First-principles data

an independent-particle absorption spectrum (r2SCAN, shifted to HSE06's gap) gives La3Sc2Ga3O12 in Ia-3d a birefringence Δn at 589 nm for a photon energy below the direct gap of 0.000, a real part of the refractive index at 589 nm (provided the direct gap exceeds the photon energy) of 1.97, a calculated offset of the absorption edge above Eg of 0.06 eV, a birefringence at 589 nm of 0.000 and a refractive index at 589 nm of 1.966.
r2SCAN with independent particles and HSE06's gap, at 589 nm predicts that ScO2 in C2/m has a birefringence Δn at 589 nm for a photon energy below the direct gap of 0.183 and a real part of the refractive index at 589 nm (provided the direct gap exceeds the photon energy) of 2.05.
r2SCAN with independent particles and HSE06's gap, at 589 nm gives TiGeO4 in I4_1md a birefringence Δn at 589 nm for a photon energy below the direct gap of 0.141 and a real part of the refractive index at 589 nm (provided the direct gap exceeds the photon energy) of 2.28.
r2SCAN with independent particles and HSE06's gap, at 589 nm predicts that ZnGaPS in R3m has a birefringence Δn at 589 nm for a photon energy below the direct gap of 0.057 and a real part of the refractive index at 589 nm (provided the direct gap exceeds the photon energy) of 2.79.
r2SCAN+U with independent particles and r2SCAN+U's gap, at 589 nm gives Mg2MnWO6 in R3 a birefringence Δn at 589 nm for a photon energy below the direct gap of 0.022 and a real part of the refractive index at 589 nm (provided the direct gap exceeds the photon energy) of 2.43.
r2SCAN with independent particles and HSE06's gap, at 589 nm gives LaGaOS2 in Pbcm a birefringence Δn at 589 nm for a photon energy below the direct gap of 0.151 and a real part of the refractive index at 589 nm (provided the direct gap exceeds the photon energy) of 2.54.
r2SCAN with independent particles and G0W0's gap, at 589 nm predicts that Cd4BeSe5 in I-4 has a birefringence Δn at 589 nm for a photon energy below the direct gap of 0.008 and a real part of the refractive index at 589 nm (provided the direct gap exceeds the photon energy) of 2.64.
r2SCAN with independent particles and HSE06's gap, at 589 nm predicts that InAl2N3 in Cmc2_1 has a birefringence Δn at 589 nm for a photon energy below the direct gap of 0.033 and a real part of the refractive index at 589 nm (provided the direct gap exceeds the photon energy) of 2.21.
r2SCAN with independent particles and HSE06's gap, at 589 nm predicts that monoclinic InTaO4 has a birefringence Δn at 589 nm for a photon energy below the direct gap of 0.068 and a real part of the refractive index at 589 nm (provided the direct gap exceeds the photon energy) of 2.10.
r2SCAN with independent particles and HSE06's gap, at 589 nm gives BiOF in Pbcm a birefringence Δn at 589 nm for a photon energy below the direct gap of 0.101 and a real part of the refractive index at 589 nm (provided the direct gap exceeds the photon energy) of 2.17.
r2SCAN with independent particles and HSE06's gap, at 589 nm predicts that Th3N4 in R-3m has a birefringence Δn at 589 nm for a photon energy below the direct gap of 0.094 and a real part of the refractive index at 589 nm (provided the direct gap exceeds the photon energy) of 2.88.
r2SCAN+rVV10 with independent particles and HSE06's gap, at 589 nm predicts that chalcopyrite AgGaS2 has a birefringence Δn at 589 nm for a photon energy below the direct gap of 0.041 and a real part of the refractive index at 589 nm (provided the direct gap exceeds the photon energy) of 2.61.
r2SCAN with independent particles and HSE06's gap, at 589 nm predicts that fergusonite LuNbO4 in C2/c has a birefringence Δn at 589 nm for a photon energy below the direct gap of 0.130 and a real part of the refractive index at 589 nm (provided the direct gap exceeds the photon energy) of 2.18.
r2SCAN+rVV10 with independent particles and G0W0's gap, at 589 nm predicts that Mg3ZnTe4 in I-42m has a birefringence Δn at 589 nm for a photon energy below the direct gap of 0.000 and a real part of the refractive index at 589 nm (provided the direct gap exceeds the photon energy) of 2.39.
r2SCAN with independent particles and HSE06's gap, at 589 nm predicts that Sc2O2S in P6_3/mmc has a birefringence Δn at 589 nm for a photon energy below the direct gap of 0.035 and a real part of the refractive index at 589 nm (provided the direct gap exceeds the photon energy) of 2.45.
r2SCAN with independent particles and HSE06's gap, at 589 nm predicts that scheelite-type SrMoO4 in I4_1/a has a birefringence Δn at 589 nm for a photon energy below the direct gap of 0.046 and a real part of the refractive index at 589 nm (provided the direct gap exceeds the photon energy) of 1.99.
r2SCAN with independent particles and HSE06's gap, at 589 nm predicts that ZnAl2O4 spinel in Fd-3m has a birefringence Δn at 589 nm for a photon energy below the direct gap of 0.000 and a real part of the refractive index at 589 nm (provided the direct gap exceeds the photon energy) of 1.75.
r2SCAN with independent particles and HSE06's gap, at 589 nm predicts that Bi2Si3O9 in P6_3/m has a birefringence Δn at 589 nm for a photon energy below the direct gap of 0.041 and a real part of the refractive index at 589 nm (provided the direct gap exceeds the photon energy) of 1.83.
r2SCAN with independent particles and HSE06's gap, at 589 nm gives Ga2TeSe2 in I4_1md a birefringence Δn at 589 nm for a photon energy below the direct gap of 0.018 and a real part of the refractive index at 589 nm (provided the direct gap exceeds the photon energy) of 2.78.
r2SCAN with independent particles and HSE06's gap, at 589 nm predicts that LaBi7Ti6O24 in P1 has a birefringence Δn at 589 nm for a photon energy below the direct gap of 0.056 and a real part of the refractive index at 589 nm (provided the direct gap exceeds the photon energy) of 2.40.
r2SCAN with independent particles and HSE06's gap, at 589 nm predicts that CaHf(BO3)2 in R-3 has a birefringence Δn at 589 nm for a photon energy below the direct gap of 0.068 and a real part of the refractive index at 589 nm (provided the direct gap exceeds the photon energy) of 1.77.
r2SCAN+rVV10 with independent particles and HSE06's gap, at 589 nm predicts that Mg2TeSe in R3m has a birefringence Δn at 589 nm for a photon energy below the direct gap of 0.010 and a real part of the refractive index at 589 nm (provided the direct gap exceeds the photon energy) of 2.31.
r2SCAN+U with independent particles and r2SCAN+U's gap, at 589 nm gives Fe2SiO4 spinel a birefringence Δn at 589 nm for a photon energy below the direct gap of 0.043 and a real part of the refractive index at 589 nm (provided the direct gap exceeds the photon energy) of 2.03.
r2SCAN with independent particles and HSE06's gap, at 589 nm predicts that Mg2ZnTe3 in Cc has a birefringence Δn at 589 nm for a photon energy below the direct gap of 0.012 and a real part of the refractive index at 589 nm (provided the direct gap exceeds the photon energy) of 2.59.
r2SCAN with independent particles and HSE06's gap, at 589 nm predicts that LaMnN3 in C2/m has a birefringence Δn at 589 nm for a photon energy below the direct gap of 1.528 and a real part of the refractive index at 589 nm (provided the direct gap exceeds the photon energy) of 3.54.
r2SCAN with independent particles and HSE06's gap, at 589 nm predicts that Ba4Zr3TiO12 in P4/mmm has a birefringence Δn at 589 nm for a photon energy below the direct gap of 0.005 and a real part of the refractive index at 589 nm (provided the direct gap exceeds the photon energy) of 2.14.
r2SCAN with independent particles and HSE06's gap, at 589 nm gives rhodochrosite (MnCO3) in R-3c a birefringence Δn at 589 nm for a photon energy below the direct gap of 0.198 and a real part of the refractive index at 589 nm (provided the direct gap exceeds the photon energy) of 1.77.
r2SCAN with independent particles and HSE06's gap, at 589 nm gives Ba3SiO5 in I4/mcm a birefringence Δn at 589 nm for a photon energy below the direct gap of 0.010 and a real part of the refractive index at 589 nm (provided the direct gap exceeds the photon energy) of 1.87.
r2SCAN+rVV10 with independent particles and HSE06's gap, at 589 nm gives Mg2GeSiN4 in Pmn2_1 a birefringence Δn at 589 nm for a photon energy below the direct gap of 0.049 and a real part of the refractive index at 589 nm (provided the direct gap exceeds the photon energy) of 2.08.
r2SCAN with independent particles and HSE06's gap, at 589 nm predicts that kesterite Ag2ZnGeS4 in I-4 has a birefringence Δn at 589 nm for a photon energy below the direct gap of 0.000 and a real part of the refractive index at 589 nm (provided the direct gap exceeds the photon energy) of 2.67.
r2SCAN with independent particles and HSE06's gap, at 589 nm predicts that KNaNbOF5 in P4/nmm has a birefringence Δn at 589 nm for a photon energy below the direct gap of 0.137 and a real part of the refractive index at 589 nm (provided the direct gap exceeds the photon energy) of 1.50.
r2SCAN with independent particles and HSE06's gap, at 589 nm gives Zn(N3)2 in C2 a birefringence Δn at 589 nm for a photon energy below the direct gap of 0.700 and a real part of the refractive index at 589 nm (provided the direct gap exceeds the photon energy) of 1.90.